Sn2Ge3C [Imm2], (100) surface, 9.7 Å film by MS0 (remark: doubtful: it includes the strain energy of another functional's geometry) => specific surface energy 0.59 J m-2
Nb2WCrC2 [P4mm], neutral Cr vacancy, 24-atom cell by hybrid DFT (HSE06) => N(E) within ~0.4 eV of EF 0.335 states/eV per atom